Computed values

Compound; Space group; System; Method; Remark; Result
step *Ru(acac)3 + *O → *Ru(CH3C(O)CHC(CH2)O)(acac)2 + *OH on the (0001) facet of ruthenium; -; acac: acetylacetonate; harmonic transition-state theory on optB88-vdW//rev-vdW-DF2; "the same calculation in rev-vdW-DF2 missed its lab check on barriers; an adsorbed state has a lower form, perhaps behind a barrier; the barrier may be too low, as DFT didn't follow the whole path"; "log10 of the forward rate coefficient in s⁻¹ per surface site at 200 °C, for unit coverages of the reactants 1.9; log10 of the forward rate coefficient in s⁻¹ per surface site at 300 °C, for unit coverages of the reactants 3.7; log10 of the forward rate coefficient in s⁻¹ per surface site at 400 °C, for unit coverages of the reactants 5.1"
gaseous dichlorobis(cyclopentadienyl)hafnium (HfCp2Cl2); -; "C atom (bonded to H, 2 C and Hf; one of 10 alike), isolated molecule"; r2SCAN+rVV10; -; "internuclear distance of the carbon-hydrogen bond 1.08 Å; lower end of the C–C bond-length range 1.41 Å; maximum C–C bond length 1.42 Å; internuclear distance of the carbon-hafnium bond 2.51 Å"
free-standing (110) slab of polar orthorhombic (Pca21) ZrO2 with 8 cation layers; -; polar c axis, 2 O replaced with F (2 F per O) on each face of a 37 Å² surface cell; one-shot HSE06 on r2SCAN+rVV10 orbitals and geometries; "not checked against measurements; the k-mesh can miss a band edge"; mean electron affinity χ of the two faces, referenced to the bulk conduction band minimum 4.63 eV
oxygen vacancy (V_O) in amorphous gallium zinc oxide with Ga:Zn = 1:5; -; 150-atom supercell, sample 2, EF at the CBM, referenced to ½O2; DFT (r2SCAN); "a learned potential made the glass; not checked against measurements; corrected for the glass's own relaxation"; E_f at the most stable site (q = 0) 2.66 eV
V2B3; Cmcm; single-crystalline, (100) top surface, I ∥ [001], specularity parameter p = 0 at all surfaces; r2SCAN + a Boltzmann size-effect model; "not checked against measurements; its bulk resistivity comes from a calculation that missed its lab check"; "film resistivity ρ at t = 5 nm, T = 295 K 19.9 uOhm cm; film resistivity ρ at t = 10 nm, T = 295 K 15.2 uOhm cm; film resistivity ρ at t = 20 nm, T = 295 K 12.7 uOhm cm"
single Ti adatom on Ti(0001) under 1.5% biaxial compressive strain; -; -; transition-state theory on PBEsol; "not checked against measurements; only a scale, as the barrier is under 3 kT"; "surface-diffusion hop rate per path, lowest-barrier direction, 100 °C 3.8e+10 s⁻¹; surface-diffusion hop rate per path, lowest-barrier direction, 250 °C 9.1e+10 s⁻¹; surface-diffusion hop rate per path, lowest-barrier direction, 400 °C 1.5e+11 s⁻¹"
alpha-Al2O3; R-3c; hafnium substitutional on aluminum (Hf_Al), charge state +1, free-carrier scattering neglected, defect concentration 1 × 10²⁰ cm⁻³, directionally averaged; HSE06 (partly with r2SCAN force constants) + T-matrix and Boltzmann transport; "the same calculation in r2SCAN missed its lab check on dopants that give free carriers; may not be converged in the phonon mesh"; lattice thermal conductivity κL at 300 K in the mass-only approximation for defect scattering 26.7 W/(m K)
TiF4···SiCl3 pre-reaction complex for gas-phase abstraction leading to TiF3 + SiCl3F; -; spin multiplicity 2; PW6B95-D3(BJ)//ωB97X-D3(BJ); not checked against measurements; enthalpy minus the summed enthalpies of the isolated reactants, all at 298 K -11.7 kJ/mol
silicon at the coincidence-lattice interface between Mo(110) and the N-terminated (000-1) face of wurtzite-structure AlN; -; one solute atom per 0.84 nm², with AlN strained 1.4% and -0.6% to fit a 6:5 surface-cell match at 19.5° rotation; DFT (r2SCAN); "not checked against measurements; an idealized interface, with no sites tried inside the AlN"; solute segregation energy to the lowest-energy site from a substitutional site in bulk Mo (negative if bound) -0.48 eV
pristine monoclinic HfO2(-111); -; one impact of a neutral 5 eV O atom, θ = 0° from the surface normal, impact parameter b = 0.80 Å (O, depth 1.2 Å) and 1.59 Å (Hf, depth 1.2 Å), T_slab = 0 K, depth = 0 at the topmost host atom, negative above; r2SCAN molecular dynamics; one trajectory, not a mean; "projectile depth after 1.2 fs -2.56 Å; projectile depth after 9.2 fs -1.93 Å; projectile depth after 17.1 fs -1.30 Å; projectile depth after 24.8 fs -0.67 Å; projectile depth after 32.8 fs -0.04 Å; projectile depth after 40.7 fs 0.46 Å"
interstitial H in amorphous Ga-Zn oxide (Ga:Zn = 1:2); -; 156-atom sample no. 3, Fermi level at the conduction band minimum, against ½H2; HISS; "a learned potential made the glass; not checked against measurements; includes a lasting rearrangement of the glass"; formation energy E_f at the most favorable site for OH with two neighboring trapped electrons at charge -1 0.05 eV
c-BN; -; yttrium substitutional on boron (Y_B), charge state q = 0; HSE06 (partly with r2SCAN force constants) + T-matrix and Boltzmann transport; "the same calculation in r2SCAN missed its lab check; from a small supercell, whose images affect the defect strongly"; "lattice thermal conductivity (LTC) with 1 × 10^17 defects/cm^3 at T = 300 K 898 W/(m K); lattice thermal conductivity at 300 K for a defect concentration of 1 × 10¹⁸ cm⁻³ 857 W/(m K); lattice thermal conductivity κl (300 K, 1e19 defects/cm³) 676 W/(m K); lattice thermal conductivity κL (300 K, 1e20 defects/cm³) 286 W/(m K); κph (T = 300 K, n_def = 1 × 10²¹ cm⁻³) 67.8 W/(m K)"
RhAl; Pm-3m; self-supporting film (orientation (110), thickness 1.47 nm), 7 ML, T = 300 K, I ∥ [001]; PBEsol on rescaled r2SCAN geometries; not checked against measurements; "ballistic conductance per unit width 11.2 G₀/nm; ballistic conductance per unit area 0.588 ×10¹⁵ S/m²; area-normalized ballistic conductance relative to bulk 1.22; (σ/τ)/(σ/τ)_bulk at equal constant τ 1.05"
the reaction [Al(N(CH3)2)3]2(g) + Cu(P(CH3)3)Cp(g) → CuAl(s) + AlCp(g) + P(CH3)3(g) + 6 CH3NCH2(g) + 3 H2(g); -; -; rev-vdW-DF2; this method missed its lab check, putting depositions too far uphill; "reaction energy (electronic) 10.51 eV; reaction free energy at 200 °C with each gas at 1 bar 2.70 eV; reaction free energy at 300 °C with each gas at 1 bar 1.32 eV; reaction free energy at 400 °C with each gas at 1 bar -0.05 eV"
non-crystalline InGaZnO4 with 6.9 surface OH groups per square nanometer; -; "reaction BuSH → SBu* + H* (by S-H scission; BuSH = butanethiol), lateral cell area 1.16 nm², under 10 Pa of gas"; transition-state theory on rev-vdW-DF2//r2SCAN+rVV10; "this method missed its lab check on sticking probabilities; a lower path may exist; one patch of a glass that a learned potential made; the slab has a lower form; with estimated vibrations"; lg(k/s⁻¹) for the reaction starting from the adsorbed state, 250 °C 8.7
H-saturated 4H-SiC(000-1) with single-bilayer steps; -; "reaction NH3(g) + H* → NH2* + H2(g) (exchange with a surface group; the two bonds swap partners) at a surface Si atom at a step's edge, 2.62 nm² surface cell"; transition-state theory on RPBE//r2SCAN+rVV10; not checked against measurements; "log10 of the gas-surface reaction rate in s⁻¹ per free site at a reactant gas pressure of 1 Torr and 1100 °C -6.0; log10 of the gas-surface reaction rate in s⁻¹ per free site at a reactant gas pressure of 1 Torr and 1350 °C -4.4; log10 of the gas-surface reaction rate in s⁻¹ per free site at a reactant gas pressure of 1 Torr and 1600 °C -3.2"